Simulation summary

At the DFT (r2SCAN) level, the Zn_In defect in c-In2O3 (In(C2) site, +3 charge state, 2 unpaired electrons) (remark: rough, as an atom is too loosely held to be harmonic; sensitive to a small gap between the defect's levels) shows a Zn–O stretching force constant for the 2 nearest O neighbors of 6.7 eV/Å², a spring constant for stretching between zinc and the 3rd to 4th closest oxygen atoms of 4.3 eV/Å² and a bond-stretching force constant k between Zn and its 5th through 6th closest O atoms of 1.0 eV/Å².